First-principles data

Within HSE, ordered Hg0.5Zn0.5O(1 1 0) in I-42d (thickness t = 8.8 Å) is found to have an electron affinity of 4.37 eV.

Within r²SCAN+D4, Lu4 O3 S5 in Cm is found to have a volume of 18.6 Å³ per atom.

NpPt in Cmcm was studied in r²SCAN, where its calculated band gap equals 0.00 eV.

Neutral carbon at an interstitial site in Ir3 Ti4 in P63/m (supercell size: 28 atoms) was studied in r²SCAN+SOC, where its density of states within about 0.4 eV of the Fermi level equals 0.664 states/eV per atom.

Al2 As5 Ga1 In2(1 0 0) in C2 (thickness t = 4.6 Å) was studied in HSE (remark: doubtful: so small a gap may close between the k-points), where its calculated band gap equals 0.04 eV.

Within r²SCAN, Au1 Zr8 in I4/mmm is found to have a lattice constant a of 9.615 Å, a lattice constant c of 4.344 Å, a density of 7.664 g/cm³, a mean distance to the nearest neighbour of 3.132 Å and a shortest distance between two atoms of 3.131 Å.

Co1 Fe1 Rh2(1 0 0) in I-4m2 (thickness t = 5.5 Å) was studied in MACE-MPA-0 (machine-learned potential), where its surface energy equals 2.29 J/m².

Within GGA-PBEsol, In3Ga2AlGeSb5 in Fmm2 (far pair) is found to have a calculated gap between filled and empty levels of 0.000 eV.

Within r²SCAN, ordered Ba0.5Ca0.5Au(1 1 0) in P4/mmm (thickness t = 8.0 Å) is found to have a work function of 2.55 eV.

Within BEEF-vdW, tin substituting for gallium (site 1 of 6) in As4 Ga6 In1 P3 in Cm (substituted fraction x = 1/18) is found to have a calculated gap between filled and empty levels of 0.000 eV.

Bi1 Ni1 Te1(1 1 0) in Pmn21 (thickness t = 12.7 Å) was studied in GGA-PBEsol, where its work function equals 4.44 eV.

Au4 Mg1 Ti1(1 1 0) in P4/mmm (thickness t = 4.8 Å) was studied in MS1 (remark: doubtful: it includes the strain energy of another functional's geometry), where its surface energy equals 1.10 J/m².